Computed values

formula; space group; case; method; remark; result
hexagonal AlTi₂C; P6₃/mmc, hexagonal; B bound to the Ti vacancy, 3-fold C-coordinated B, relative to the defect-free host, chemical potentials of α-rhombohedral B and pure Ti; r²SCAN+rVV10 on rescaled r²SCAN geometries; not checked against measurements; dissolution energy neglecting zero-point vibrations 4.05 eV
cubic cobalt aluminide (CoAl); Pm3̄m, cubic; S bound to the Co vacancy, 8 Al and 6 Co around the S atom, energy to form the vacancy counted, S₂ gas as the S source, removed Co placed in a pure Co reservoir; r²SCAN; "not checked against measurements; run without spin, though r2SCAN would give the crystal moments"; "dissolution energy neglecting zero-point vibrations 2.79 eV; ZPE-corrected solution energy 2.80 eV"
orthorhombic titanium disilicide (TiSi₂); Fddd, orthorhombic; Ni substituting for Si; optB86b-vdW on r²SCAN geometries; not checked against measurements; E_sol(Ni), μ_Ni = E_bulk(Ni), μ_Si = E_bulk(Si) 1.09 eV
tetragonal copper dialuminide (CuAl₂); I4/mcm, tetragonal; Fe substituting for Al, chemical potentials bounded by the elemental phases or spontaneous vacancy formation, competing compounds not considered; r²SCAN; not checked against measurements; "solution energy of Fe under Cu-rich conditions, relative to bulk Fe 0.53 eV; solution energy of Fe under Al-rich conditions, relative to bulk Fe 0.77 eV"
cubic platinum dialuminide (PtAl₂); Fm3̄m, cubic; N bound to the Al vacancy, N coordinated by 4 Al, one Pt displaced from its lattice site onto the Al sublattice, vacancy formation energy included, referenced to N₂ gas and elemental Al; PBEsol on rescaled r²SCAN geometries; not checked against measurements; "dissolution energy neglecting zero-point vibrations 2.46 eV; heat of solution with the ZPE correction calculated in r2SCAN 2.47 eV"
Ti2N; P42/mnm; interstitial Pt; r²SCAN; not checked against measurements; Pt defect formation energy (reference: elemental bulk Pt) 3.60 eV
interstitial Cu in a-SiN:H with 20 at.% H; -; charge q = -1, E_F − E_VBM = E_g/2, mean of the per-cell minimum-energy sites; HSE06 on r²SCAN geometries; "not checked against measurements; the glass is a bond-switching model; the guest binds to a flaw of the glass in some cells"; dissolution energy with respect to a free Cu atom -1.28 eV
cubic cobalt (Co); Fm3̄m, cubic; N–vacancy complex, ferromagnetic, N coordinated by 5 Co, including the vacancy formation energy, referenced to NH₃ with H₂ released; PBEsol on rescaled RPBE geometries; not checked against measurements; "dissolution energy neglecting zero-point vibrations 2.53 eV; energy of solution E_sol corrected for zero-point vibrations using RPBE frequencies 2.12 eV"